Simulation summary

Formula, Symmetry, System, Theory, Result
(1 1 -3)-oriented monoclinic Ni5B2 surface, "C2/c, No. 15", spin-restricted, r²SCAN, work function Φ 5.0 eV
ThFeCo4, P-6m2, -, r²SCAN, volumetric mass density 10.04 g/cm3; ΔE vs. competing phases 88 meV/atom; cohesive energy Ec 4.94 eV/atom; electronic DOS g(EF) 1.39 per eV per atom
Hf2CS MAX phase, P63/mmc, (0001) surface, r²SCAN+rVV10, work function Φ 5.2 eV
tetragonal ZrHg, "P4/mmm, No. 123", -, r²SCAN, volumetric mass density 11.35 g/cm3; ΔE vs. competing phases -50 meV/atom; electronic DOS g(EF) 0.55 per eV per atom